Simulation summary

Formula	System	Theory	Remark	Result
bare rutile GeO2(110)	etch step *OH + *OH → *O + H2O(g) (H2O forming from OH and a neighbouring OH; once the site has reacted with 2 HCl), 1.07 nm² cell	r²SCAN+rVV10	not checked against measurements; a better way to the gas may need less; sensitive to the slab's thickness; the initial surface may have a lower form	overall reaction barrier, taken as the greatest climb from any state to a later one on the energy profile including desorption 3.43 eV
β-Si$_3$N$_4$(0001) surface terminated with 6.0 NH$_2$ and 6.0 NH per nm²	gain peak (mostly the N-H stretch of weakly hydrogen-bonded NH bonded to two Si) in the infrared difference spectrum (after less before, reacting groups only, field normal to the surface, 20 cm-1 line width) of the step N-HfCl3* + N2H4 → N-HfCl2(NHNH2)* + HCl (earlier: HfCl4 binds at N-H and loses Cl as HCl), simulation cell of 1.5 nm²	r²SCAN+rVV10	not checked against measurements; the product may have lower forms	IR intensity gain per cell, expressed as a single line of equal peak height 24 km/mol
SiCl3CH3 adsorbed on Co/Si-terminated CoSi2(110)	-	rev-vdW-DF2	-	ΔE$_{ZPE}$ upon adsorption 0.01 eV; Bader net charge Q$_{ads}$ -0.02 e; work-function difference between the surface with and without the adsorbate, one adsorbate per 1.21 nm² -0.31 eV; highest harmonic wavenumber of the adsorbate 3034 cm-1
interstitial H in amorphous In-Sn-Zn oxide (In:Sn:Zn = 4:1:1)	150-atom sample no. 2, Fermi level at the conduction band minimum, against ½H2	HSE06 (relaxed in HSE06)	a learned potential made the glass; not checked against measurements; includes a lasting rearrangement of the glass	most-stable-site formation energy (charge -1, OH plus two adjacent trapped electrons) 0.52 eV